Task: estimate the PBE+D3 result for Li2O in Fm-3m (-3% biaxial strain in the (001) plane, other dimensions held).
Answer: theoretical smallest direct gap 5.913 eV